## Ta3MoSi2C6 [P3m1], neutral C vacancy (site 2 of 6), 48-atom cell
r²SCAN results
DOS within ~0.4 eV of EF: 0.395 states/eV per atom

## CaBi2S4 [R-3m]
rVV10 results
K0: 41 GPa

## Ba2Sr7 [P-3m1], neutral strontium vacancy defect (VSr) (next to 3 Ba and 5 Sr), 36-atom cell
LDA results
DOS within ~0.4 eV of EF: 1.139 states/eV per atom

## ScZrSnC(11-20) surface [P-6m2], 8.3 Å film
r²SCAN+D3(BJ)-ATM results
E_vac − EF: 3.35 eV

## RuPdSi4 [R-3m], neutral ruthenium on the palladium site (RuPd), 24-atom cell, from the pure elements
r²SCAN results
ΔEf: 0.04 eV

## La2FeIn8 [P4/mmm], substitutional yttrium on the lanthanum site (YLa), 1 in 8
r²SCAN+rVV10 results
remark: not the ground state
DOS within ~0.4 eV of EF: 0.477 states/eV per atom
spin polarization ratio near the Fermi energy: -13.17 %
total spin moment per cell: 9.462 μB
max. atomic spin moment ms: 2.610 μB

## TaNbWSi6(100) surface [Fmm2], 6.9 Å film
HSE03 results
remark: doubtful: it includes the strain energy of another functional's geometry
surface energy σ: 2.32 J/m2

## Mg2Cd5S5Se2 [Cm], neutral magnesium vacancy defect (VMg) (next to 3 S and 1 Se), 28-atom cell
r²SCAN results
remark: doubtful: the moment doesn't fit the electron count, so bands are partly filled on this k-mesh
calculated largest eigenvalue gap in the neighborhood of the Fermi level: 1.282 eV
calculated energy gap between occupied and unoccupied states: 0.000 eV

## Zr2AuAg [I4/mmm]
GGA-PBEsol results
volume per atom: 18.9 Å³/atom

## CuAsO4 [I4_1md]
PBEsol+U results
calculated VBM–CBM gap: 0.25 eV

## SrZrPI(11-20) surface [R3m], 8.1 Å film
HSE12 results
remark: doubtful
EA: 1.95 eV

## Ti2NbZn [P4/mmm], substitutional vanadium on the niobium site, 1 in 8
r²SCAN+SOC results
DOS within ~0.4 eV of EF: 0.978 states/eV per atom